compound  case  method  remark  charge-state transition level (+/-) under the CBM [eV]
amorphous InGaZnO₄ with one O atom replaced by F  at the oxygen site bound to gallium at 1.89 and 1.89 Å and to indium at 2.20 Å before defect formation  r²SCAN  a learned potential made the glass; not checked against measurements; one site in one model; one of its charges may have a lower form; includes a lasting rearrangement of the glass  -0.97